Computed values

the reaction BC* → B* + C* on Ru/Si-terminated CsCl-type RuSi(110) by harmonic transition-state theory on rev-vdW-DF2 (remark: this method missed its lab check on barriers) -> log10 of the reverse rate coefficient in s⁻¹ per surface site at 300 °C, for unit coverages of the reacting species 8.2
Ta2O5 glass, reaction Ta-O + H2O → Ta-OH + H-O of one molecule with one Ta-O bond, one site chosen for a low-lying TS, d(Ta–O) = 2.06 Å, ∠Ta–O–Ta = 139°, 5 O on the attacked Ta, 2 Ta on the leaving O by PBE0-D3(BJ) on r2SCAN+rVV10 geometries (remark: not checked against measurements; a learned potential made the glass; other bonds change too; the search is unsure in glasses with a metal) -> pre-reactive complex energy relative to the separated reactants (free molecule and empty glass) -0.66 eV